Calculated properties

DFT (r2SCAN) predicts that α-BaZn2P2 has a closest Zn–P contact distance of 2.42 Å and a closest Ba–P contact distance of 3.19 Å.

DFT (r2SCAN) predicts that the Cu-Zn compound Cu4Zn (I4/m) has a distance between nearest copper atoms of 2.53 Å and a closest Cu–Zn contact distance of 2.55 Å.

DFT (r2SCAN) predicts that the Ca-Cu-Al compound CaCuAl (Pbcm) has a closest Cu–Al contact distance of 2.57 Å and a closest Ca–Cu contact distance of 2.91 Å.

DFT (r2SCAN) predicts that the Y-Rh-Al-Sn compound Y3RhAl3Sn2 (P-62m) has a closest Rh–Al contact distance of 2.69 Å, a closest Y–Rh contact distance of 2.86 Å and a closest Al–Sn contact distance of 2.91 Å.